Relaxed structures from a DFT study of interstitial N at the Si core of the Frank partial of vacancy type in SiC (P63mc)

They can include metastable forms and reference structures, such as a clean host or a free molecule. Learned potentials proposed many of the starting structures, and made any amorphous part.

The defect in the dipole's cell (C360NSi360, charge +1), relaxed in r2SCAN:
721
Lattice="15.9459 -19.0004 0.0069 16.0182 19.0004 0.1043 0 0 12.3107" pbc="T T T"
Si 21.266 -10.876 0.048
C 15.936 -9.083 0.034
Si 19.479 -8.43 0.049
C 14.2 -6.494 0.048
C 21.261 -8.981 0.056
Si 24.803 -8.029 0.072
C 19.494 -6.539 0.067
Si 15.986 -5.933 0.062
Si 21.251 -5.852 0.07
C 16.036 -4.061 0.091
C 21.276 -3.986 0.087
C 10.715 -3.71 0.063
Si 17.797 -3.437 0.091
Si 12.554 -3.338 0.094
Si 23.014 -3.289 0.071
C 17.865 -1.562 0.113
Si 16.123 -0.934 0.132
Si 21.305 -0.91 0.088
C 21.16 0.925 0.143
Si 19.454 1.566 0.134
C 8.986 2.863 0.117
C 14.28 3.41 0.146
C 19.459 3.437 0.119
Si 10.728 3.745 0.146
Si 21.21 4.023 0.109
Si 16.014 4.06 0.129
C 10.684 5.604 0.111
Si 7.115 5.749 0.067
C 16.002 5.932 0.109
C 21.258 5.874 0.096
Si 12.453 6.373 0.111
Si 17.759 6.579 0.101
C 7.127 7.659 0.066
C 12.466 8.252 0.094
C 17.766 8.468 0.086
Si 10.658 8.681 0.086
Si 15.99 9.076 0.088
C 10.666 10.566 0.069
C 12.694 -1.512 0.169
Si 10.983 -0.871 0.224
C 16.104 0.931 0.15
Si 14.373 1.551 0.181
C 11.044 0.918 0.281
Si 9.224 1.023 0.391
Si 6.359 0.231 1.225
C 8.005 -3.318 1.409
Si 4.466 -2.306 1.427
C 4.497 -0.358 1.355
Si 0.799 0.315 1.446
C 16.777 -16.763 1.486
C 18.612 -14.203 1.527
C 13.196 -14.093 1.518
Si 15.008 -13.52 1.524
C 15.028 -11.593 1.548
C 9.724 -11.109 1.528
Si 13.279 -10.836 1.543
C 7.947 -8.386 1.508
Si 11.516 -8.152 1.543
C 6.171 -5.672 1.482
Si 7.976 -5.223 1.467
C 2.638 -2.904 1.458
C 6.347 2.286 1.482
Si 2.662 2.875 1.479
Si 20.403 -13.516 1.551
C 20.4 -11.584 1.576
Si 18.606 -10.997 1.564
C 18.602 -9.095 1.58
C 13.265 -8.941 1.558
C 23.932 -8.738 1.604
Si 16.832 -8.461 1.577
Si 22.136 -8.278 1.596
C 16.851 -6.569 1.598
C 22.158 -6.389 1.607
C 11.524 -6.27 1.558
Si 18.617 -5.934 1.606
Si 13.344 -5.836 1.589
Si 23.919 -5.629 1.606
C 18.654 -4.059 1.626
C 13.403 -3.986 1.629
C 23.957 -3.743 1.609
Si 15.186 -3.419 1.635
Si 20.403 -3.399 1.624
Si 9.823 -3.012 1.606
C 29.14 -2.962 1.593
Si 25.695 -2.846 1.604
C 20.472 -1.536 1.643
N 25.668 -1.052 1.602
Si 23.931 -0.83 1.604
C 30.906 -0.326 1.572
Si 27.149 0.096 1.589
C 23.768 0.936 1.606
C 27.239 2.395 1.606
Si 29.122 2.94 1.604
Si 8.035 3.308 1.63
C 22.05 3.369 1.642
Si 23.844 3.799 1.611
C 8.026 5.22 1.617
C 23.912 5.645 1.618
C 18.628 5.942 1.642
Si 25.74 5.991 1.62
Si 9.773 6.098 1.643
Si 15.119 6.536 1.647
Si 20.399 6.528 1.633
C 9.796 7.983 1.627
Si 7.983 8.38 1.607
C 15.123 8.421 1.63
C 20.413 8.404 1.622
Si 23.992 8.727 1.619
Si 13.329 8.936 1.629
Si 18.651 9.084 1.623
C 13.326 10.834 1.613
C 18.645 10.979 1.609
Si 11.519 11.291 1.608
Si 22.206 11.42 1.607
Si 16.863 11.63 1.609
C 11.513 13.203 1.6
C 16.851 13.55 1.595
Si 13.239 14.065 1.596
Si 18.648 14.172 1.586
Si 14.996 16.736 1.578
C 15.278 -1.554 1.675
Si 13.549 -0.916 1.707
Si 18.709 -0.931 1.655
C 13.564 0.926 1.737
C 18.644 0.934 1.677
Si 22.005 1.525 1.65
Si 16.92 1.567 1.689
C 11.673 3.321 1.697
C 16.874 3.443 1.67
Si 13.401 3.99 1.683
Si 18.612 4.07 1.657
C 13.366 5.841 1.654
C 9.953 -1.18 1.793
Si 11.825 1.506 1.795
C 8.767 -0.07 2.04
C 7.286 -0.561 2.609
Si 7.187 -2.51 2.903
Si 3.572 0.304 2.928
Si 15.865 -16.111 3.029
Si 8.85 -7.849 3.046
C 8.838 -5.951 3.023
Si 5.32 -4.946 3.014
C 5.353 -3.002 2.975
C 1.727 -0.33 2.973
C 3.585 2.236 3.008
Si 5.403 2.909 3.03
C 15.901 -14.187 3.059
Si 17.706 -13.561 3.068
Si 12.366 -13.32 3.057
C 17.713 -11.641 3.096
C 12.377 -11.402 3.077
Si 15.936 -10.98 3.09
Si 21.266 -10.876 3.12
Si 10.635 -10.576 3.068
C 15.936 -9.082 3.108
C 21.261 -8.981 3.125
C 10.601 -8.684 3.076
Si 14.179 -8.374 3.102
Si 19.48 -8.429 3.123
Si 24.803 -8.03 3.141
C 14.201 -6.495 3.125
C 19.496 -6.538 3.14
C 24.817 -6.15 3.143
Si 15.987 -5.933 3.139
Si 21.252 -5.851 3.145
Si 10.666 -5.574 3.096
Si 26.548 -5.281 3.148
C 10.715 -3.71 3.141
Si 23.019 -3.292 3.149
C 28.126 -0.367 3.141
Si 29.992 0.325 3.12
C 30.041 2.275 3.136
Si 26.507 3.288 3.145
C 5.38 4.873 3.081
Si 7.115 5.749 3.143
C 7.127 7.66 3.142
C 10.666 10.566 3.149
C 21.307 10.852 3.148
Si 19.542 11.589 3.145
C 14.162 13.48 3.14
C 19.536 13.507 3.128
Si 15.943 14.178 3.133
C 15.921 16.106 3.119
Si 17.743 16.745 3.101
C 16.037 -4.06 3.169
C 21.279 -3.983 3.155
Si 17.8 -3.435 3.17
C 26.55 -3.358 3.154
Si 12.553 -3.339 3.172
Si 28.224 -2.394 3.164
C 17.872 -1.56 3.201
C 12.693 -1.513 3.248
C 23.113 -1.422 3.175
Si 16.128 -0.934 3.216
Si 21.316 -0.909 3.193
C 16.119 0.932 3.243
C 21.198 0.928 3.194
Si 19.481 1.566 3.208
C 8.985 2.863 3.195
C 24.659 3.157 3.193
C 14.284 3.41 3.226
C 19.465 3.435 3.194
Si 10.728 3.745 3.224
Si 21.214 4.019 3.178
Si 16.019 4.059 3.211
C 26.587 5.224 3.156
C 10.684 5.605 3.189
C 16.004 5.931 3.189
C 21.26 5.87 3.17
Si 23.06 6.341 3.158
Si 12.452 6.374 3.189
Si 17.761 6.577 3.181
C 23.073 8.211 3.159
C 12.466 8.252 3.172
C 17.767 8.467 3.165
Si 10.658 8.682 3.164
Si 21.318 8.965 3.159
Si 15.991 9.076 3.166
C 15.98 10.977 3.151
Si 14.182 11.541 3.15
Si 10.982 -0.871 3.302
Si 14.381 1.55 3.267
C 11.042 0.918 3.36
Si 24.259 1.398 3.373
Si 9.222 1.022 3.469
Si 6.358 0.231 4.303
C 4.497 -0.357 4.433
Si 7.976 -5.223 4.544
C 8.004 -3.318 4.486
C 2.639 -2.904 4.537
Si 4.466 -2.305 4.505
Si 0.805 0.317 4.527
C 16.78 -16.76 4.562
C 18.613 -14.201 4.603
C 13.224 -14.054 4.595
Si 15.026 -13.497 4.602
Si 20.404 -13.515 4.627
C 15.037 -11.579 4.627
C 9.729 -11.104 4.606
Si 18.607 -10.996 4.64
Si 13.28 -10.835 4.619
C 13.265 -8.942 4.636
C 7.948 -8.385 4.586
Si 11.515 -8.153 4.62
C 11.524 -6.27 4.635
C 6.171 -5.672 4.56
C 25.331 0.432 4.6
Si 27.262 0.492 4.634
C 6.347 2.286 4.559
Si 2.664 2.877 4.555
C 20.402 -11.583 4.651
C 18.603 -9.094 4.656
C 23.93 -8.738 4.679
Si 16.833 -8.46 4.652
Si 22.124 -8.298 4.673
C 16.853 -6.569 4.674
C 22.13 -6.426 4.683
Si 18.62 -5.934 4.681
Si 13.344 -5.836 4.666
Si 23.879 -5.706 4.685
C 18.661 -4.058 4.702
C 13.403 -3.987 4.706
C 23.867 -3.883 4.685
Si 15.186 -3.42 4.713
Si 20.411 -3.396 4.702
Si 9.823 -3.013 4.683
Si 25.529 -2.989 4.674
C 29.154 -2.968 4.693
C 20.489 -1.529 4.738
Si 24.241 -1.125 4.658
Si 18.727 -0.932 4.743
C 30.917 -0.322 4.656
Si 22.144 1.562 4.655
C 27.366 2.494 4.677
Si 29.192 3.013 4.679
Si 8.035 3.308 4.708
C 22.057 3.401 4.721
Si 23.836 3.848 4.702
Si 18.627 4.065 4.738
C 8.025 5.22 4.694
C 23.916 5.673 4.713
C 13.366 5.84 4.731
C 18.633 5.938 4.722
Si 25.742 6 4.692
Si 9.773 6.097 4.72
Si 15.118 6.536 4.725
Si 20.404 6.521 4.714
C 9.796 7.982 4.705
Si 7.983 8.379 4.683
C 15.122 8.421 4.708
C 20.415 8.399 4.701
Si 23.992 8.728 4.698
Si 13.329 8.936 4.707
Si 18.653 9.082 4.701
C 13.325 10.835 4.692
C 18.646 10.978 4.687
Si 11.518 11.291 4.688
Si 22.206 11.421 4.684
Si 16.863 11.629 4.687
C 11.513 13.205 4.683
C 16.852 13.551 4.674
Si 13.242 14.063 4.684
Si 18.648 14.172 4.664
Si 15.004 16.738 4.665
C 15.277 -1.556 4.753
Si 13.548 -0.917 4.785
C 13.564 0.925 4.815
C 18.707 0.935 4.772
Si 16.957 1.566 4.777
C 11.673 3.321 4.774
C 16.887 3.441 4.751
Si 13.402 3.989 4.761
C 9.952 -1.181 4.87
Si 11.824 1.506 4.873
C 8.765 -0.071 5.117
C 7.285 -0.561 5.687
Si 7.187 -2.51 5.981
Si 3.573 0.305 6.007
C 14.045 -16.701 6.111
Si 15.879 -16.102 6.11
C 15.911 -14.177 6.136
Si 17.712 -13.557 6.146
Si 12.377 -13.315 6.138
Si 10.634 -10.573 6.147
Si 8.85 -7.847 6.124
C 8.838 -5.95 6.101
Si 5.321 -4.945 6.092
C 5.354 -3.002 6.053
C 1.728 -0.328 6.054
C 3.585 2.237 6.086
Si 5.403 2.91 6.108
C 17.717 -11.637 6.173
C 12.373 -11.402 6.156
Si 15.942 -10.973 6.168
Si 21.265 -10.881 6.199
C 15.938 -9.077 6.186
C 21.257 -8.991 6.206
C 10.601 -8.683 6.154
Si 14.18 -8.373 6.18
Si 19.478 -8.432 6.202
Si 24.804 -8.04 6.223
C 14.201 -6.494 6.202
C 19.491 -6.541 6.219
C 24.811 -6.166 6.223
Si 15.988 -5.933 6.216
Si 21.246 -5.86 6.224
Si 10.666 -5.574 6.173
Si 26.536 -5.276 6.224
C 16.039 -4.061 6.245
C 21.271 -3.987 6.236
C 10.714 -3.71 6.218
Si 17.802 -3.436 6.246
Si 12.553 -3.339 6.249
Si 23.013 -3.318 6.224
C 26.512 -3.338 6.221
Si 28.19 -2.356 6.215
C 23.193 -1.408 6.219
C 28.102 -0.285 6.192
Si 29.993 0.345 6.196
Si 24.786 1.248 6.161
C 24.639 3.049 6.228
Si 26.57 3.309 6.226
C 5.38 4.874 6.159
C 26.577 5.223 6.235
Si 7.115 5.749 6.221
Si 23.061 6.352 6.244
C 7.127 7.658 6.22
C 23.072 8.218 6.239
C 12.467 8.251 6.249
C 17.766 8.466 6.242
Si 10.659 8.679 6.242
Si 21.317 8.968 6.237
Si 15.99 9.076 6.243
C 10.667 10.561 6.227
C 21.307 10.854 6.225
C 15.98 10.977 6.229
Si 14.182 11.541 6.229
Si 19.542 11.59 6.223
C 14.164 13.479 6.221
C 19.537 13.508 6.206
Si 15.944 14.178 6.213
C 15.924 16.108 6.202
Si 17.744 16.747 6.181
C 17.874 -1.562 6.275
C 12.69 -1.514 6.325
Si 16.131 -0.937 6.291
Si 21.394 -0.902 6.259
C 16.125 0.929 6.312
C 21.408 0.942 6.299
Si 14.385 1.549 6.34
Si 19.589 1.568 6.294
C 8.984 2.863 6.272
C 14.287 3.409 6.302
C 19.487 3.431 6.278
Si 10.727 3.745 6.301
Si 21.232 4.008 6.273
Si 16.021 4.059 6.286
C 10.684 5.604 6.266
C 16.004 5.931 6.265
C 21.267 5.864 6.256
Si 12.452 6.373 6.267
Si 17.761 6.576 6.257
Si 10.98 -0.871 6.379
C 11.04 0.917 6.436
Si 9.221 1.022 6.546
Si 6.358 0.231 7.381
C 4.497 -0.357 7.511
C 16.783 -16.757 7.643
C 6.171 -5.671 7.638
Si 7.976 -5.223 7.622
C 8.004 -3.318 7.564
C 2.641 -2.904 7.614
Si 4.468 -2.305 7.583
Si 0.801 0.32 7.606
C 6.346 2.287 7.637
Si 2.666 2.878 7.635
C 18.615 -14.2 7.682
C 13.229 -14.046 7.673
Si 15.031 -13.492 7.679
Si 20.405 -13.516 7.706
C 15.04 -11.575 7.703
C 20.402 -11.585 7.731
C 9.727 -11.104 7.684
Si 18.608 -10.995 7.719
Si 13.283 -10.831 7.699
C 18.602 -9.094 7.735
C 13.266 -8.939 7.712
Si 16.833 -8.459 7.732
C 7.949 -8.381 7.664
Si 11.516 -8.151 7.699
C 11.524 -6.27 7.713
Si 13.344 -5.836 7.743
C 30.906 -0.315 7.735
C 25.35 0.427 7.697
Si 27.266 0.508 7.738
Si 18.65 14.172 7.742
Si 14.992 16.745 7.737
C 23.928 -8.743 7.76
Si 22.122 -8.302 7.751
C 16.852 -6.568 7.753
C 22.126 -6.431 7.762
Si 18.618 -5.934 7.761
Si 23.875 -5.71 7.763
C 18.66 -4.057 7.78
C 13.404 -3.987 7.783
C 23.859 -3.885 7.766
Si 15.187 -3.421 7.789
Si 20.41 -3.393 7.778
Si 9.823 -3.013 7.761
Si 25.52 -2.988 7.765
C 29.13 -2.946 7.753
C 15.275 -1.557 7.826
C 20.511 -1.524 7.793
Si 24.248 -1.122 7.755
Si 18.74 -0.933 7.806
C 18.724 0.934 7.822
Si 16.966 1.565 7.835
C 27.374 2.51 7.763
Si 29.2 3.022 7.761
Si 8.034 3.308 7.786
C 16.887 3.44 7.823
C 22.074 3.372 7.822
Si 23.852 3.808 7.79
Si 13.401 3.989 7.836
Si 18.626 4.063 7.813
C 8.025 5.219 7.772
C 23.923 5.648 7.768
C 13.366 5.84 7.808
C 18.632 5.937 7.796
Si 25.743 6.001 7.784
Si 9.773 6.096 7.798
Si 15.118 6.536 7.801
Si 20.401 6.526 7.787
C 9.796 7.981 7.783
Si 7.982 8.376 7.762
C 15.122 8.421 7.785
C 20.413 8.402 7.776
Si 23.993 8.735 7.775
Si 13.328 8.936 7.785
Si 18.651 9.083 7.777
C 13.323 10.835 7.769
C 18.646 10.979 7.765
Si 11.516 11.292 7.764
Si 22.206 11.422 7.762
Si 16.864 11.63 7.765
C 11.507 13.211 7.757
C 16.854 13.55 7.751
Si 13.233 14.073 7.754
C 9.951 -1.181 7.948
Si 13.547 -0.918 7.859
C 13.562 0.924 7.886
Si 11.823 1.506 7.948
C 11.673 3.321 7.851
Si 22.189 1.531 7.958
C 8.765 -0.071 8.195
C 7.286 -0.561 8.765
C 5.354 -3.002 9.131
Si 7.188 -2.51 9.059
C 1.727 -0.329 9.131
Si 3.572 0.305 9.085
Si 24.472 1.277 9.133
C 14.04 -16.702 9.192
Si 15.875 -16.102 9.19
C 15.909 -14.178 9.215
Si 17.711 -13.557 9.225
Si 12.378 -13.305 9.218
C 12.38 -11.393 9.235
Si 15.941 -10.974 9.248
Si 10.636 -10.573 9.227
C 10.601 -8.682 9.232
Si 8.851 -7.847 9.203
C 8.838 -5.949 9.179
Si 5.321 -4.945 9.17
C 3.584 2.237 9.165
Si 5.403 2.909 9.187
C 5.38 4.874 9.239
C 17.716 -11.638 9.252
Si 21.265 -10.882 9.279
C 15.938 -9.078 9.265
C 21.257 -8.991 9.286
Si 14.18 -8.373 9.259
Si 19.477 -8.432 9.281
Si 24.803 -8.04 9.302
C 14.201 -6.494 9.28
C 19.489 -6.542 9.298
C 24.81 -6.166 9.302
Si 15.987 -5.933 9.295
Si 21.244 -5.86 9.302
Si 10.666 -5.574 9.252
Si 26.534 -5.275 9.304
C 16.039 -4.061 9.323
C 21.265 -3.989 9.315
C 10.715 -3.71 9.296
Si 17.801 -3.437 9.323
Si 12.553 -3.339 9.326
Si 23.004 -3.311 9.306
C 26.508 -3.339 9.305
Si 28.181 -2.354 9.29
C 17.872 -1.561 9.339
C 23.168 -1.403 9.303
Si 21.358 -0.906 9.349
C 28.075 -0.285 9.287
Si 29.979 0.346 9.281
C 8.984 2.863 9.35
C 24.687 3.099 9.299
Si 26.54 3.319 9.312
Si 21.214 4.021 9.346
C 26.595 5.239 9.314
C 10.684 5.604 9.344
Si 7.115 5.748 9.3
C 16.003 5.931 9.341
C 21.26 5.873 9.324
Si 23.059 6.35 9.308
Si 12.452 6.372 9.344
Si 17.76 6.577 9.333
C 7.127 7.658 9.299
C 23.072 8.217 9.309
C 12.467 8.25 9.327
C 17.766 8.467 9.319
Si 10.659 8.678 9.319
Si 21.317 8.968 9.312
Si 15.99 9.076 9.32
C 10.666 10.561 9.303
C 21.307 10.854 9.302
C 15.98 10.977 9.306
Si 14.182 11.541 9.303
Si 19.542 11.59 9.301
C 14.164 13.479 9.289
C 19.537 13.508 9.283
Si 15.944 14.178 9.286
C 15.923 16.108 9.27
Si 17.743 16.746 9.255
C 12.691 -1.513 9.402
Si 16.129 -0.935 9.36
C 16.121 0.93 9.373
C 21.251 0.926 9.428
Si 14.382 1.55 9.409
Si 19.515 1.562 9.385
C 14.284 3.409 9.377
C 19.47 3.432 9.354
Si 10.727 3.745 9.379
Si 16.019 4.059 9.36
Si 10.981 -0.871 9.456
C 11.041 0.918 9.512
Si 9.221 1.022 9.624
Si 6.358 0.231 10.459
C 8.005 -3.318 10.642
C 4.497 -0.357 10.588
C 16.777 -16.76 10.723
C 7.948 -8.385 10.741
C 6.171 -5.672 10.715
Si 7.976 -5.223 10.7
C 2.639 -2.904 10.691
Si 4.467 -2.306 10.66
Si 0.799 0.317 10.682
C 6.347 2.286 10.715
Si 2.662 2.876 10.714
C 18.612 -14.202 10.761
C 13.223 -14.054 10.752
Si 15.024 -13.498 10.758
Si 20.404 -13.516 10.785
C 15.038 -11.58 10.78
C 20.401 -11.583 10.811
C 9.729 -11.103 10.762
Si 18.607 -10.996 10.799
Si 13.282 -10.833 10.779
C 18.602 -9.095 10.815
C 13.266 -8.94 10.792
C 23.929 -8.739 10.84
Si 16.832 -8.461 10.812
Si 22.123 -8.298 10.829
Si 11.516 -8.152 10.777
C 16.851 -6.57 10.833
C 22.129 -6.426 10.84
C 11.524 -6.27 10.791
Si 18.617 -5.936 10.84
Si 13.344 -5.836 10.821
Si 23.877 -5.702 10.839
C 23.86 -3.881 10.844
Si 9.823 -3.012 10.839
C 29.149 -2.966 10.81
Si 24.222 -1.107 10.848
C 30.905 -0.322 10.809
C 25.222 0.475 10.78
Si 27.173 0.515 10.82
C 27.352 2.499 10.84
Si 29.177 3.01 10.84
Si 23.841 3.843 10.826
C 23.915 5.674 10.835
Si 7.983 8.379 10.841
C 13.325 10.834 10.845
C 18.645 10.979 10.842
Si 11.518 11.29 10.839
Si 22.206 11.42 10.84
Si 16.863 11.63 10.842
C 11.513 13.204 10.829
C 16.852 13.55 10.827
Si 13.239 14.064 10.823
Si 18.649 14.172 10.819
Si 14.998 16.738 10.807
C 18.655 -4.062 10.86
C 13.403 -3.986 10.861
Si 15.186 -3.42 10.866
Si 20.404 -3.403 10.859
Si 25.517 -2.975 10.85
C 15.278 -1.554 10.901
C 20.469 -1.542 10.864
Si 13.549 -0.916 10.936
Si 18.71 -0.933 10.881
C 18.653 0.932 10.902
Si 16.926 1.566 10.914
Si 8.035 3.308 10.864
C 11.672 3.321 10.928
C 16.876 3.442 10.901
C 22.049 3.408 10.88
Si 13.401 3.989 10.913
Si 18.615 4.069 10.889
C 8.025 5.219 10.851
C 13.366 5.84 10.886
C 18.629 5.941 10.873
Si 25.745 6 10.858
Si 9.773 6.097 10.876
Si 15.118 6.536 10.878
Si 20.4 6.526 10.865
C 9.796 7.982 10.86
C 15.123 8.421 10.863
C 20.414 8.403 10.853
Si 23.992 8.727 10.852
Si 13.329 8.936 10.862
Si 18.652 9.083 10.855
C 9.953 -1.18 11.026
C 13.564 0.926 10.961
Si 11.824 1.506 11.024
Si 22.076 1.565 10.991
C 8.767 -0.071 11.273
C 7.286 -0.561 11.843
Si 7.188 -2.51 12.136
Si 24.222 1.395 12.102
Si 5.32 -4.946 12.247
C 5.353 -3.003 12.209
C 1.726 -0.33 12.207
Si 3.572 0.304 12.162
C 3.584 2.236 12.242
Si 15.861 -16.112 12.269
C 15.901 -14.187 12.293
Si 17.705 -13.562 12.304
Si 12.364 -13.321 12.296
C 17.713 -11.641 12.33
C 12.377 -11.402 12.312
Si 15.936 -10.981 12.326
Si 10.635 -10.576 12.304
C 10.601 -8.684 12.31
Si 14.179 -8.373 12.337
Si 8.85 -7.849 12.28
C 8.838 -5.951 12.257
Si 10.666 -5.574 12.329
Si 28.211 -2.388 12.335
C 28.084 -0.359 12.324
Si 29.97 0.327 12.349
Si 5.403 2.909 12.264
C 24.652 3.148 12.339
C 5.38 4.873 12.316
C 15.921 16.106 12.349
Si 17.742 16.745 12.333
C 24.816 -6.149 12.38
Si 26.545 -5.28 12.375
C 26.544 -3.36 12.363
C 23.103 -1.421 12.356
C 30.035 2.276 12.373
Si 26.498 3.283 12.379
C 26.584 5.221 12.395
Si 23.06 6.341 12.391
C 23.072 8.211 12.391
Si 21.318 8.966 12.391
C 21.307 10.852 12.38
C 15.98 10.977 12.384
Si 14.182 11.541 12.381
Si 19.542 11.589 12.378
C 14.162 13.48 12.368
C 19.536 13.507 12.361
Si 15.943 14.178 12.364
